the reaction SiH(CH3)3* → SiH(CH3)2* + CH3* on Mo(110) precovered with 10.7 F per nm², 1.12 nm² cell; optB88-vdW//rev-vdW-DF2 (remark: the same calculation in rev-vdW-DF2 missed its lab check on clean surfaces' barriers; the layer has a lower arrangement that the search missed; the layer rearranges into a higher form than its reference, and a lower one may exist; only an estimate, as no saddle converged; the clean surface's value is doubtful); energy of the transition state less that on the clean surface, both relative to the gas: -0.05 eV
*N2O → *NO + *N on Ir(111) predosed with oxygen to 9.7 atoms nm⁻², 1.03 nm² surface supercell; r²SCAN+rVV10//rev-vdW-DF2 (remark: the same calculation in rev-vdW-DF2 missed its lab check on clean surfaces' barriers; the layer rearranges into a higher form than its reference, and a lower one may exist; the search may have missed a lower arrangement of the layer; it binds differently on the clean surface); energy of the transition state less that on the clean surface, both relative to the gas: 1.46 eV
reaction Ru(tmm)(CO)3* + O* → Ru(CH2C(CH)CH2)(CO)3* + OH* on Ru(10-15) precovered with 8.9 O per nm², 1.69 nm² cell, tmm: trimethylenemethane; RPBE//rev-vdW-DF2 (remark: the layer has a lower arrangement that the search missed; the barrier may be far too high, as the path may not begin at the reactant's lowest pose; the layer rearranges into a higher form than its reference, and a lower one may exist; the search may have missed a lower arrangement of the layer; the clean surface's cell may differ in width; the clean surface's value is doubtful); energy of the transition state less that on the clean surface, both relative to the gas: 3.07 eV
the reaction Rh(MeCp)(chd)* → Rh(cyclo[C(CH2)CHCHCHCH])(chd)* + H* on Rh(111) precovered with 7.6 O per nm², 1.57 nm² cell, chd: 1,3-cyclohexadiene; r²SCAN+rVV10//rev-vdW-DF2 (remark: the same calculation in rev-vdW-DF2 missed its lab check on clean surfaces' barriers; the layer has a lower arrangement that the search missed; the barrier may be too high, as the path starts above the reactants' lowest state; the layer rearranges into a higher form than its reference, and a lower one may exist; the search may have missed a lower arrangement of the layer; the slab's lower magnetic state isn't used; it binds differently on the clean surface); energy of the transition state less that on the clean surface, both relative to the gas: 0.60 eV
reaction Ni(CH2CHCH2)(Cp)* → Ni(Cp)* + CH2CHCH2* on Ni-terminated δ-Ni2Si(100) (axes b < a < c) precovered with 13.4 Si per nm², 1.05 nm² surface supercell; r²SCAN+rVV10//rev-vdW-DF2 (remark: the same calculation in rev-vdW-DF2 missed its lab check on clean surfaces' barriers; the surface itself rearranges; it binds differently on the clean surface; the clean surface's value is doubtful; the top lies below the separated reactants or products); energy of the transition state less that on the clean surface, both relative to the gas: 0.59 eV
the reaction SiH3Cl* → SiH2Cl* + H* on Si-terminated TaSi2(10-12) precovered with 15.7 F per nm², 1.53 nm² cell; RPBE//rev-vdW-DF2 (remark: the layer has a lower arrangement that the search missed; the surface itself rearranges; counts from the reactant's rearranged layer; the top may be too high, as its layer is in a higher form than the reactant's; the search may have missed a lower arrangement of the layer; may include a further rebuilding of the surface; the saddle is mainly another motion than the bond's breaking; it binds differently on the clean surface); energy of the transition state less that on the clean surface, both relative to the gas: 1.70 eV